r²SCAN gives Ti3PdPt2Zn2Al (Amm2, no. 38) a bulk modulus B of 166 GPa.
r²SCAN gives Hf2InP (hafnium indium phosphide) (R3m, no. 160) a number of electrons in occupied 3p states per P atom of 3.6 and a band center ε_3p − EF of occupied P states of -4.53 eV.
r2SCAN+U predicts that Sr2LuCrO6 (strontium lutetium chromium oxide) (C2/m, no. 12) has a cell volume per atom of 12.7 Å3/atom.
r2SCAN+SOC predicts that Li2B6O9F2 (Cc, no. 9) has a bandgap (r2SCAN, SOC included) of 6.93 eV.